{"formula": "Sc3CoIn", "sg": "P63/mmc", "xc": "PBEsol", "E_form [eV atom⁻¹]": -0.35}
{"formula": "Si2H7NS", "sg": "Cc", "case": "(001)-plane biaxial strain: +1.5%, cell clamped out of plane", "xc": "r²SCAN+rVV10", "strain energy per atom [meV per atom]": 0.636, "mean biaxial stress (tension positive) [GPa]": 0.536}
{"formula": "V8Hg", "sg": "I4/mmm", "xc": "SCAN+rVV10", "mean density of states in a window of roughly ±0.2 eV centred on E_F [states/eV per atom]": 1.113}
{"formula": "AgH2OCl", "sg": "Pmma", "case": "under biaxial strain of +2% in the (001) plane", "xc": "MGGAC", "onset energy of strong light absorption (abs. coeff. 10/μm) [eV]": 4.735, "reflectivity at 589 nm [%]": 8.059, "589 nm refractive index": 1.793, "589 nm extinction coefficient": 0.000, "193 nm refractive index": 1.931, "193 nm extinction coefficient": 0.496}
{"formula": "Au8Zn3", "sg": "C2/m", "xc": "HSE06", "E_form [eV atom⁻¹]": -0.17}
{"formula": "Zr2IrRu3", "sg": "R-3m", "case": "under biaxial strain of +0.75% in the (0001) plane", "xc": "PBEsol", "remark": "doubtful: the average over energy may be far from the value at the Fermi level itself, and can even change the other way", "mean density of states in a window of roughly ±0.2 eV centred on E_F [states/eV per atom]": 1.144}
{"formula": "NiCu4Al5", "sg": "P3m1", "xc": "PET-OMat-S (machine-learned potential)", "remark": "without LO-TO splitting", "highest Γ-point phonon frequency [1/cm]": 341}
{"formula": "In4Ge4Te3S", "sg": "Pm", "xc": "GW (G0W0 from r²SCAN)", "calculated E_g [eV]": 0.59}